Computed values

| Formula | Symmetry | System | Functional | Remark | Result | experiment |
|---|---|---|---|---|---|---|
| CrB-type NiZr | - | - | PET-OMAD-S (machine-learned potential) | - | arithmetic mean of the Voigt and Reuss shear moduli 38.72 GPa; modulus of elasticity (Hill average) 105.8 GPa; Poisson's ratio (Voigt–Reuss–Hill average) 0.367; polycrystalline P-wave velocity 4.883 km/s; polycrystalline transverse sound velocity 2.241 km/s; Debye temperature from elastic constants 297.5 K | Debye temperature 270 K (CrB type) |
| monoclinic NaK2N9 | C2/m | - | DFT (PBEsol) | doubtful | electron band mass 1.42 mₑ | - |
| triclinic ScYS4 | P-1 | - | HSE06 hybrid DFT | doubtful: it includes the strain energy of another functional's geometry | ΔE_mix vs. C2/m YS2 and C2/m ScS2 13.22 meV atom⁻¹ | - |
| orthorhombic Sc2Se3 | Pnma | biaxial ε∥ = +4.5%, (001) plane | HSE06 hybrid DFT | - | calculated direct band gap 1.002 eV; energy relative to the unstrained structure 33.11 meV atom⁻¹; mean biaxial stress (tension positive) 5.000 GPa | unstrained Sc2Se3 (Fddd): band gap 2.13 eV |
| LaScNi2Al2 | P-3m1 | - | HISS+SOC | - | near-Fermi-level density of states (DOS, window half-width ≈ 0.2 eV) 0.601 states/eV per atom | - |
| orthorhombic ZrSc2N3 | Immm | -1.5% uniaxial strain parallel to [010] | HSE12s | - | calculated band gap 0.00 eV | - |
| hexagonal NiZnTa | P63/mmc | - | r2SCAN meta-GGA | - | electrical resistivity at 300 K 32.8 micro-ohm cm | - |
| hexagonal Co3Si | P63/mmc | biaxial ε∥ = +2%, (10-10) plane | DFT (PBEsol) | without LO-TO splitting | maximum zone-center phonon frequency (no LO-TO splitting) 357 cm-1 | - |